Q: What does r²SCAN give for NiPt2Sn6 (I4/mmm)?
A: The bulk modulus is 102 GPa.

Task: estimate the r²SCAN result for Sc3Te4 (I-43m).
Answer: volume 28.9 Å³ per atom

Q: What does r²SCAN give for AlGe7 (P-43m)?
A: The net magnetic moment is 0.00 μB per atom.

Q: What does HSE06 give for Ta3N5 (Cmcm)?
A: The calculated least direct gap is 2.48 eV and the calculated band gap with spin-orbit coupling is 2.28 eV.

Task: estimate the HSE06 with spin-orbit coupling result for Na2LiSb (P63/mmc).
Answer: excess of the least direct gap over the band gap by HSE06 with spin-orbit coupling 0.00 eV and narrowing of HSE06's band gap by spin-orbit coupling 0.20 eV

Task: estimate the r²SCAN result for Hf2ZrC2N (P4/nmm).
Answer: bulk modulus 251 GPa

Q: What does r²SCAN give for Sc2GaN (P6_3/mmc)?
A: The shear modulus is 82 GPa and the Young's modulus is 199 GPa.

Q: What does r2SCAN+D4 give for PtGaTe3Cl (P-3m1)?
A: The net magnetic moment is 0.00 μB per atom.

Q: What does r²SCAN give for Ti8Ta24CuHg7 (P4mm)?
A: The shear modulus is 54 GPa and the Young's modulus is 145 GPa.

Task: estimate the r²SCAN result for hexagonal nickel(II) telluride.
Answer: density 8.47 g/cm³, energy above competing phases 47 meV/atom, cohesive energy 3.61 eV/atom and states at Fermi level 0.66 per eV per atom
Experimentally, it has a density of 8.5 g/cm³ (NiAs type, X-ray density, X-ray powder diffraction) and a cohesive energy of 660 kJ/mol (heats of formation).

Q: What does r²SCAN give for Li11Zr24N36 (Pmmm)?
A: The net magnetic moment is 0.00 μB per atom.

Q: What does r²SCAN give for ZrNiH3 (Cmcm)?
A: The bulk modulus is 161 GPa.

Q: What does HSE06 give for Bi8Ge6O23(O2) (P1)?
A: The net magnetic moment is 0.00 μB per atom.

Task: estimate the r2SCAN+rVV10 result for Cs2RbAl2AsSe3 (Pnma).
Answer: formation energy -1.22 eV per atom

Task: estimate the r²SCAN result for MoPoO5 (P-1).
Answer: bulk modulus 56 GPa

Task: estimate the r2SCAN+rVV10 result for ErBiS3 (Pnma).
Answer: formation energy -1.41 eV per atom

Task: estimate the r2SCAN+U+rVV10 result for CoMn2O6 (P-31m).
Answer: bulk modulus 76 GPa

Q: What does r²SCAN give for Ag4Mg8ZnAl3Te16 (P1)?
A: The bulk modulus is 41 GPa.

Task: estimate the HSE06 result for LuAgS2 (P3m1).
Answer: formation energy -1.48 eV per atom

Task: estimate the r²SCAN result for Pt2GaP (Pmn2_1).
Answer: net magnetic moment 0.00 μB per atom

Q: What does r²SCAN give for Na3MnCr3S8 (R-3m)?
A: The volume is 18.7 Å³ per atom.

Q: What does r²SCAN give for RbTi4N5 (R-3m)?
A: The bulk modulus is 196 GPa.

Task: estimate the LDA result for interstitial H (H_i) in ordered W0.5Mo0.5B (I4_1md).
Answer: binding energy of one added H atom -1.16 eV, volume that one added H atom takes up 2.7 Å³ and change of the cell's net moment with one H atom added 0.00 μB

Q: What does r2SCAN+D4 give for GeSeS (Pc)?
A: The volume is 26.5 Å³ per atom.

Task: estimate the r²SCAN result for Ta3Sb5O16 (P1).
Answer: static permittivity that screens a point charge 28.0

Task: estimate the r2SCAN+rVV10 result for rhombohedral Bi2Te3 (R-3m).
Answer: density 7.59 g/cm³, energy above competing phases -64 meV/atom and cohesive energy 2.79 eV/atom
When Bi2Te3 (R-3m) is measured, the density is 7.74 g/cm³ (hexagonal, 298 K) and the cohesive energy is 2.34 eV per atom (heats of formation).

Q: What does r²SCAN give for a (11-20)-oriented BaTm2O4 surface (P-6) (remark: may be polar)?
A: The surface energy is 1.67 J/m².

Q: What does r²SCAN give for Ag5CrF8 (Pnnm) (remark: the magnetic order is undecided)?
A: The largest atomic moment is 2.41 μB, the magnetisation is 0.17 T and the lead of parallel spins over the best other order is 0.0 meV per magnetic atom.

Task: estimate the r2SCAN+rVV10 result for CuNbMo2Se6 (Pm).
Answer: shear modulus 38 GPa and Young's modulus 97 GPa

Q: What does r2SCAN+rVV10 give for MnIn16GeAs6Se36 (P1)?
A: The bulk modulus is 27 GPa.

Task: estimate the r²SCAN result for SnV2Br6 (P2/m).
Answer: calculated least direct gap 1.15 eV

Task: estimate the HSEsol result for thallium bismuth sulfide (TlBiS2) (R-3m).
Answer: net magnetic moment 0.00 μB per atom